First-principles data

Calculations on ordered Cd0.8Zn0.2Se0.2Te0.8 (Cm) with GW (G₀W₀@r²SCAN) yield a calculated widest band gap in the vicinity of the Fermi level of 1.435 eV and a calculated HOMO-LUMO energy gap ΔE_HL of 1.435 eV.